Task: estimate the DFT (r2SCAN) result for the (103) surface of TbRh2Ge2 [I4/mmm].
Answer: surface energy 1.33 J/m2

Q: What does DFT (r2SCAN) give for the (111) cubic LiIrIn₂ surface [Fm-3m] (alternate slab termination)?
A: The surface energy is 0.92 J/m2.

Q: What does a search for surface states (r²SCAN+rVV10) give for YAg3Te3 [R-3] (face: (1 0 1))?
A: The calculated part of the gap that surface states fill is 0.00 eV, the calculated reach of filled surface states into the gap is 0.00 eV and the calculated reach of empty surface states into the gap is 0.00 eV.

Task: estimate the hybrid DFT (HSE06) result for rhombohedral CdTi(BO₃)₂ [R-3].
Answer: energy of formation -2.47 eV/atom

Task: estimate the DFT (r2SCAN) result for the (210) surface of LuNiGa [Pnma] (no spin).
Answer: work function 3.68 eV

Task: estimate the DFT (r2SCAN) result for trigonal KNbTeO₆ [P-31c].
Answer: net moment 0.00 μB/atom

Task: estimate the DFT (LDA) result for the (310) tetragonal Hf₄TaN₄ surface [I4/m].
Answer: work function 3.07 eV

Task: estimate the r²SCAN+rVV10 result for orthorhombic Rh₃SbTe [Cmcm].
Answer: volume 17.7 Å³/atom

Task: estimate the r²SCAN, against HSE06's band edges result for antisite molybdenum on the magnesium sublattice (Mo(Mg)) in monoclinic MgMo₂O₇ [P2₁/c].
Answer: defect's donor level, below the conduction-band bottom 0.92 eV, defect's acceptor level, above the valence-band top 4.77 eV and defect's deepest level, from the nearer band edge 2.40 eV

Task: estimate the DFT (r2SCAN) result for the (110) tetragonal Ta₄NbW₄ surface [I4/mmm].
Answer: surface energy 2.86 J/m2

Task: estimate the DFT (r2SCAN) result for orthorhombic YPdAg [Pnma].
Answer: volume 20.6 Å³/atom

Task: estimate the r²SCAN+rVV10 result for rhombohedral Rb₂Sn(OH)₆ [R-3] (remark: with a line 85% as strong at 525 cm⁻¹).
Answer: strongest Raman line above 50 cm⁻¹ 3498 cm⁻¹

Q: What does DFT (r2SCAN) give for tetragonal KCaAs [P4/nmm]?
A: The bulk modulus is 24 GPa.

Task: estimate the DFT (r2SCAN) result for tetragonal YScV₂O₈ [I-4m2].
Answer: net moment 0.00 μB/atom

Q: What does r²SCAN+rVV10 give for tetragonal LiZr₃In₄ [P4/mmm]?
A: The net moment is 0.00 μB/atom.

Q: What does HSEsol give for tetragonal Tl₂₄MgHg₇Br₄₀ [I-4m2]?
A: The energy of formation is -0.81 eV/atom.